{"compound": "KAl5S8", "space_group": "#12", "method": "r2SCAN shifted to the HSE06 gap", "onset of direct absorption at 1 per μm [eV]": 3.72, "calculated onset above band gap [eV]": 0.50, "onset of direct absorption at 10 per μm [eV]": 4.23, "direct absorption at 589 nm [per μm]": 0.00, "efficiency of an ideal solar cell 0.5 μm thick by direct absorption [%]": 0.5}